Calculated properties

orthorhombic HfO2 (Pca21, No. 29), nitrogen–nitrogen complex (N_O–N_O), charge +1, spin 1/2, on the O site with 3 Hf at a mean 2.10 Å and the O site with 3 Hf at a mean 2.10 Å, about C1 symmetry, nucleus: O with 4 Hf at 2.14 to 2.25 Å, 3.0 Å from the atom with the most spin by r²SCAN on HSE06 geometries (remark: the electron may be partly the host's own) => ¹⁷O quadrupole coupling constant -1.23 MHz, site spin magnetisation (Voronoi-cell integration) 0.009 electrons
monoclinic ZrO2 (P21/c, No. 14), zinc-on-zirconium substitution, charge -1, spin 1/2, about C1 symmetry, nucleus: O with 1 Zn at 2.00 Å and 2 Zr at 2.02 to 2.08 Å, 2.72 Å from the atom with the most spin by r²SCAN on HSE06 geometries (remark: this charge is never the stable one) => ¹⁷O quadrupole coupling constant -1.86 MHz, site spin magnetisation (Voronoi-cell integration) 0.041 electrons
HfZrO4 (Pc, No. 7), aluminum–tungsten complex (Al_Zr–W_Hf), polar orthorhombic phase, Hf and Zr in alternate (001) planes, charge -3, spin 1, about C1 symmetry, nucleus: O with 1 Hf at 2.10 Å, 1 W at 2.11 Å and 2 Zr at 2.14 to 2.20 Å, 2.11 Å from the atom with the most spin by r²SCAN on HSE06 geometries => ¹⁷O quadrupole coupling constant -1.50 MHz, site spin magnetisation (Voronoi-cell integration) 0.064 electrons
anatase (TiO2), vanadium-on-titanium substitution, charge -1, spin 1, about C2v symmetry, nucleus: O with 2 Ti at 1.88 to 1.95 Å and 1 V at 1.97 Å, 1.97 Å from the atom with the most spin, mean of 2 alike by PBEsol on HSE06 geometries (remark: the sign means little, as η is near 1) => ¹⁷O quadrupole coupling constant -1.49 MHz